First-principles data

formula & space group & system & functional & result \\
\hline
BaIrAlO$_{6}$ & #149 & (11$\bar{2}$0) surface, thickness t = 10.1 Å & vdW-DF-cx & valence band maximum below the vacuum level 5.67 eV \\
Hf2N & P-3m1 & - & r²SCAN+SOC & density of states within about 0.2 eV of the Fermi energy 0.681 states/eV per atom; average Fermi velocity 3.385 10⁵ m/s \\